First-principles data

When a platinum atom occupying an yttrium lattice site in cubic YB6 in Pm-3m (1 in 4) is calculated with optB88-vdW (remark: doubtful: it includes the strain energy of another functional's geometry), the ΔE_sub is 4.57 eV.

When a copper atom occupying a magnesium lattice site in cubic MgFe2 in Fd-3m (1 in 8) is calculated with MS-PBEl (remark: doubtful: it includes the strain energy of another functional's geometry), the ΔE_sub is 0.38 eV.

When Pb substituting for Sn in Cu2HgSnS4 in I-42m (1 in 4) is calculated with AM05 (remark: doubtful: it includes the strain energy of another functional's geometry), the ΔE_sub is 0.81 eV.

We ran HSE06 on a lithium atom occupying a zinc lattice site in a sheet of ZnMoO4 (1 in 6) (remark: doubtful: it includes the strain energy of another functional's geometry) and found that its ΔE_sub is 1.62 eV.